DFT results

HSE06 (relaxed in HSE06) predicts that one N atom replacing one O atom in amorphous In-Zn oxide (In:Zn atomic ratio 2:1) (at an O site originally bonded to Zn at 1.96 Å, Zn at 2.04 Å, In at 2.13 Å, In at 2.20 Å) (remark: a learned potential made the glass; not checked against measurements, and a related check on crystals missed; one site in one model) has a reaction energy E_r for occupying the vacant O site from ½N₂ (charge state going from 0 to -1, electron chemical potential at the CBM, negative if downhill) of 0.92 eV. HISS predicts that N on O's site in amorphous Ga2O3 (at an O site originally bonded to Ga at 1.81 Å, Ga at 1.87 Å, Ga at 1.92 Å) (remark: a learned potential made the glass; not checked against measurements, and a related check on crystals missed; one site in one model) has a reaction energy E_r for occupying the vacant O site from ½N₂ (charge state going from 0 to -1, electron chemical potential at the CBM, negative if downhill) of -1.71 eV and a reaction energy E_r for occupying the vacant O site from ½N₂ (charge state going from +2 to -1, electron chemical potential at the CBM, negative if downhill) of -3.42 eV. DD-PBE0 gives Cl occupying the oxygen site in amorphous 2:1:2 In-Ga-Zn oxide (mean over sites) (remark: a learned potential made the glass; not checked against measurements) a reaction energy E_r for occupying the vacant O site from ½Cl₂ (charge state going from 0 to +1, electron chemical potential at the CBM, negative if downhill) of -1.31 eV and a reaction energy E_r for occupying the vacant O site from ½Cl₂ (charge state going from +2 to +1, electron chemical potential at the CBM, negative if downhill) of -2.25 eV. DD-PBE0 predicts that Cl occupying the oxygen site in amorphous 1:2:1 In-Ga-Zn oxide (at an O site originally bonded to Ga at 1.84 Å, Ga at 1.87 Å, Zn at 2.33 Å) (remark: a learned potential made the glass; not checked against measurements; one site in one model) has a reaction energy E_r for occupying the vacant O site from ½Cl₂ (charge state going from 0 to +1, electron chemical potential at the CBM, negative if downhill) of -1.84 eV and a reaction energy E_r for occupying the vacant O site from ½Cl₂ (charge state going from +2 to +1, electron chemical potential at the CBM, negative if downhill) of -2.86 eV. DFT-HSE06 predicts that nitrogen substituting for oxygen in amorphous InGaZnO₄ (at an O site originally bonded to Zn at 1.92 Å, Zn at 1.95 Å, In at 2.09 Å, Zn at 2.22 Å) (remark: a learned potential made the glass; not checked against measurements, and a related check on crystals missed; one site in one model) has a reaction energy E_r for occupying the vacant O site from ½N₂ (charge state going from 0 to -1, electron chemical potential at the CBM, negative if downhill) of 0.85 eV and a reaction energy E_r for occupying the vacant O site from ½N₂ (charge state going from +2 to -1, electron chemical potential at the CBM, negative if downhill) of 0.45 eV. DFT-r2SCAN gives one F atom replacing one O atom in amorphous In-Zn oxide (In:Zn atomic ratio 1:1) (at an O site originally bonded to Zn at 1.87 Å, Zn at 1.95 Å, In at 2.03 Å) (remark: a learned potential made the glass; not checked against measurements; one site in one model) a reaction energy E_r for occupying the vacant O site from ½F₂ (charge state going from 0 to +1, electron chemical potential at the CBM, negative if downhill) of -4.23 eV and a reaction energy E_r for occupying the vacant O site from ½F₂ (charge state going from +2 to +1, electron chemical potential at the CBM, negative if downhill) of -3.94 eV. HISS predicts that F on O's site in amorphous In-Ga-Zn oxide (In:Ga:Zn = 1:3:2) (mean over sites) (remark: a learned potential made the glass; not checked against measurements) has a reaction energy E_r for occupying the vacant O site from ½F₂ (charge state going from 0 to +1, electron chemical potential at the CBM, negative if downhill) of -3.88 eV and a reaction energy E_r for occupying the vacant O site from ½F₂ (charge state going from +2 to +1, electron chemical potential at the CBM, negative if downhill) of -5.32 eV. HSE06 (relaxed in HSE06) gives F occupying the oxygen site in amorphous 2:1:3 In-Ga-Zn oxide (at an O site originally bonded to Ga at 1.84 Å, Zn at 2.00 Å, Ga at 2.15 Å, In at 2.18 Å) (remark: a learned potential made the glass; not checked against measurements; one site in one model) a reaction energy E_r for occupying the vacant O site from ½F₂ (charge state going from 0 to +1, electron chemical potential at the CBM, negative if downhill) of -4.30 eV.